First-principles data

diffusion of the pair of substitutional Cl and a vacancy on Ru sites along the coincidence interface of RuAl(110) with Ti-terminated TiN(111), domain-matched at 13:21 surface unit cells, 11.3° twist, TiN carrying strains of 1.7% and -1.2% by r²SCAN (remark: this method missed its lab check; an idealized interface) → segregation energy from the same defect in bulk RuAl (negative if bound) -2.10 eV